Calculated properties

Compound	Space group	Case	Theory	Remark	Result
ScAl3	Pm-3m, cubic	substrate-free layer, 1.18 nm thick, parallel to the (111) plane, 5-atomic-layer slab, ordered N adsorption on the top side at a coverage of 3.5 × 10¹⁴ atoms/cm², conduction along [10-1] at 300 K	r²SCAN	not checked against measurements	ballistic conductance divided by width (G_b/W) 4.61 G₀/nm; ballistic conductance per unit cross-sectional area 0.303 ×10¹⁵ S/m²; bulk-normalized ballistic conductance per area 0.530; conductivity ratio σ/σ_bulk assuming equal, constant relaxation times 0.257; ballistic conductance ratio G/G_clean (same crystallographic direction) 0.891
MoP	P-6m2	free-standing 0.84 nm thick (10-10) film, 6 atomic layers, unlike faces with the top one P-terminated, with 9.7 H atoms/nm² adsorbed in an ordered layer on the top face, 300 K, current along [0001]	RPBE on rescaled r2SCAN geometries	not checked against measurements	ballistic conductance divided by width (G_b/W) 7.85 G₀/nm; ballistic conductance per unit cross-sectional area 0.719 ×10¹⁵ S/m²; bulk-normalized ballistic conductance per area 0.976; conductivity ratio σ/σ_bulk assuming equal, constant relaxation times 0.516; ballistic conductance ratio G/G_clean (same crystallographic direction) 0.951
RuAl	Pm-3m	free-standing 0.84 nm thick (110) film, 4 atomic layers, 300 K, current along [001]	PBEsol + non-self-consistent spin-orbit coupling on rescaled r2SCAN geometries	not checked against measurements; functionals differ widely on its moments	width-normalized ballistic conductance at ΔE_F = -0.2 eV 11.3 G₀/nm; width-normalized ballistic conductance at ΔE_F = -0.1 eV 11.5 G₀/nm; width-normalized ballistic conductance at ΔE_F = +0.1 eV 12.0 G₀/nm; width-normalized ballistic conductance at ΔE_F = +0.2 eV 11.5 G₀/nm
Ir	Fm-3m	free-standing 1.78 nm thick (111) film, 8 atomic layers, with 7.8 N atoms/nm² adsorbed in an ordered layer on the top face, 300 K, current along [10-1]	r²SCAN	not checked against measurements; the adsorbed layer is unstable against desorbing as molecules	width-normalized ballistic conductance at ΔE_F = -0.2 eV 34.2 G₀/nm; width-normalized ballistic conductance at ΔE_F = -0.1 eV 34.5 G₀/nm; width-normalized ballistic conductance at ΔE_F = +0.1 eV 33.4 G₀/nm; width-normalized ballistic conductance at ΔE_F = +0.2 eV 33.4 G₀/nm